gas-phase ligand-exchange reaction Hf(CH$_3$)$_2$F$_2$ + Al(CH$_3$)$_3$ → Hf(CH$_3$)$_3$F + Al(CH$_3$)$_2$F
functional: collision-limit rate theory on CCSD(T)//ωB97X-D3(BJ)
remark: not checked against measurements; no saddle was found, and the real rate may be far lower
upper-bound log₁₀[k$_∞$(100 °C)/(cm³ molec⁻¹ s⁻¹)]: -12.9
upper-bound log₁₀[k$_∞$(200 °C)/(cm³ molec⁻¹ s⁻¹)]: -11.9
upper-bound log₁₀[k$_∞$(300 °C)/(cm³ molec⁻¹ s⁻¹)]: -11.3
upper-bound log₁₀[k$_∞$(400 °C)/(cm³ molec⁻¹ s⁻¹)]: -10.9